Simulation summary

- ordered MoTeSe0.5S0.5, atomically thin sheet: r²SCAN alloy formation energy referenced to the corresponding Mo2SeS3 and Mo2Te3Se sheets 4.747 meV/atom